With r2SCAN-L, we obtain for cubic VRu₂Zn (Fm3̄m) (at p = 10 GPa) a DOS near E_F (about ±0.2 eV) of 0.888 states/eV per atom and a Fermi-surface average of v_F of 3.317 10⁵ m/s.
Calculations on NiAs-type scandium monotelluride with HSE (remark: without LO-TO splitting) yield a top zone-centre optical mode of 216 cm⁻¹.